Task: estimate the r2SCAN meta-GGA result for Y5O4F7 [C2, monoclinic].
Answer: theoretical band gap 6.0 eV

Task: estimate the r2SCAN+U result for Zn2FeWO6 [P21/c].
Answer: theoretical band gap 1.7 eV

Task: estimate the r2SCAN meta-GGA result for Ga3Zn2Y [P-1, triclinic].
Answer: theoretical band gap 0.0 eV

Task: estimate the HSE06 hybrid DFT result for Co2Na3SbO6 [C2/m, monoclinic].
Answer: theoretical band gap 3.0 eV

Q: What does r2SCAN meta-GGA give for GaMn5V6 [Immm, orthorhombic]?
A: The theoretical band gap is 0.0 eV.

Q: What does r2SCAN meta-GGA give for ZrRhLiO4 [Imma, orthorhombic]?
A: The theoretical band gap is 1.6 eV.

Task: estimate the HSE06 hybrid DFT result for RbBeAs [C2/m].
Answer: theoretical band gap 2.2 eV

Q: What does HSE06 hybrid DFT give for Sr4Y2Fe6O15 [Fmm2]?
A: The theoretical band gap is 1.4 eV.

Task: estimate the r2SCAN meta-GGA result for Co5NaS8 [C2/m, monoclinic].
Answer: theoretical band gap 0.5 eV

Q: What does HSE06 hybrid DFT give for Sn4Co2BaO11 [C2/c, monoclinic]?
A: The theoretical band gap is 2.5 eV.

Task: estimate the HSE06 hybrid DFT result for BiKTe2 [R-3m, rhombohedral].
Answer: theoretical band gap 1.6 eV

Task: estimate the r2SCAN meta-GGA result for CuSeO4 [C2/c, monoclinic].
Answer: theoretical band gap 1.6 eV